Computed values

At the r2SCAN+rVV10 level, Gd1 N4 Nb1 Si1 (P21/c) shows a crystal density of 6.62 g/cc, an energy relative to competing phases of 147 meV/atom and a cohesive energy of the solid of 6.36 eV per atom.
According to r2SCAN+U, Li1 Mo1 O4 Si1 (Pnma) has a crystal density of 4.32 g/cc and an energy relative to competing phases of -1 meV/atom.
According to r²SCAN, Cl1 Cs1 O4 (I4/mmm) has a modulus of elasticity in shear of 4 GPa and a Young's modulus (Y) of 10 GPa.
At the r²SCAN level, C1 Fe2 Si1 Th1 (Cmcm) shows a modulus of elasticity in shear of 90 GPa and a Young's modulus (Y) of 223 GPa.
According to r2SCAN+rVV10, OsSb2O7 (P21/c) has a highest magnetic moment on any atom of 0.73 μB, a saturation magnetic polarisation Js of 0.00 T and an energy change from FM to the most stable non-FM ordering of -61.5 meV per magnetic atom.
At the PBEsol+DMFT at 600 K with a fixed double counting level, B2 Fe1 (P63/mmc) (double counting: fixed, bands: pbesol, kelvin: 600) shows a proportion of states on the magnetic ions at the poorer edge of the DMFT band gap, defined as 0 if the gap is absent or set by a broad band of 0.00 %.
At the HSE06 level, Cu2 Mn3 Te4 (I-42m) shows a theoretical bandgap energy of 1.92 eV.
According to r²SCAN, a (310) slab of Cr4 H10 Mn5 Tc1 (P4/m) has a surface formation energy of 1.28 J/m2.
According to r2SCAN+rVV10, a (10-10) slab of At6 Cd1 Fr2 Sr1 (P-3m1) has an ionisation energy of 5.36 eV.
At the r²SCAN level, BaSrCrRuO6 (P63mc) shows a bulk modulus B of 115 GPa.
According to diffusion Monte Carlo on cohesion (with LDA's fixed nodes, against r2SCAN+rVV10), Br2 Cl9 Sb1 (P-1) has a DMC correction to E_coh of -0.14 eV per atom.
According to r2SCAN+U, FeInHf2O6 (P21/c) has a cell volume per atom of 12.8 Å^3/atom.